Simulation summary

Fe2TiO5 in Cmcm, (001) surface, ending in Fe over O by r2SCAN+U => offset of the empty surface band minimum below the bulk CBM 0.41 eV, scalar surface stress ½ Tr f (positive if tensile) 1.3 N/m
BaY2Si2O7F2(0 0 1) in P-1, outermost layer Y, subsurface F by r²SCAN => offset of the empty surface band minimum below the bulk CBM 0.82 eV, scalar surface stress ½ Tr f (positive if tensile) 0.0 N/m
MgGa2SiAs4(1 0 2) in I-42m, outermost layer MgGa2SiAs4, subsurface MgGa2SiAs4 by r²SCAN => offset of the empty surface band minimum below the bulk CBM 0.17 eV, scalar surface stress ½ Tr f (positive if tensile) 0.6 N/m
NbP2S8(0 0 1) in P-4n2, outermost layer S, subsurface 2 S, P and S by r²SCAN => offset of the empty surface band minimum below the bulk CBM 0.16 eV, scalar surface stress ½ Tr f (positive if tensile) -0.2 N/m
Fe11O12 in P-1, (010) surface, ending in O over Fe4O3 by r2SCAN+U => offset of the empty surface band minimum below the bulk CBM 0.16 eV, scalar surface stress ½ Tr f (positive if tensile) 0.8 N/m
Sr4NiO6(01-12) in R-3c, outermost layer a half layer of Sr, subsurface O by r2SCAN+U => offset of the empty surface band minimum below the bulk CBM 0.27 eV, scalar surface stress ½ Tr f (positive if tensile) 1.2 N/m
Na2RuO3(1 1 1) in C2/c, outermost layer O, subsurface O and Na3Ru by r²SCAN => offset of the empty surface band minimum below the bulk CBM 0.23 eV, scalar surface stress ½ Tr f (positive if tensile) 1.0 N/m
NaTbP2S6(1 0 1) in P-1, outermost layer 2 S, subsurface S by r²SCAN (remark: 4f levels left out) => offset of the empty surface band minimum below the bulk CBM 0.13 eV, scalar surface stress ½ Tr f (positive if tensile) 0.3 N/m
CaPdPt2O6(0 2 1) in Cmmm, outermost layer 2 O, subsurface O by r²SCAN => offset of the empty surface band minimum below the bulk CBM 0.35 eV, scalar surface stress ½ Tr f (positive if tensile) 0.9 N/m
Al2TeSe2 in I41md, (110) surface, ending in half a plane of Se over Al by r2SCAN+rVV10 => offset of the empty surface band minimum below the bulk CBM 0.17 eV, scalar surface stress ½ Tr f (positive if tensile) -0.1 N/m
CuAlSeS(0 1 0) in Cc, outermost layer Cu, subsurface AlSeS by r²SCAN => offset of the empty surface band minimum below the bulk CBM 0.26 eV, scalar surface stress ½ Tr f (positive if tensile) 0.4 N/m
NH4Sn(SO4)F(0 1 0) in P21/c, outermost layer SnO, subsurface SO by r2SCAN+rVV10 => offset of the empty surface band minimum below the bulk CBM 0.27 eV, scalar surface stress ½ Tr f (positive if tensile) 0.3 N/m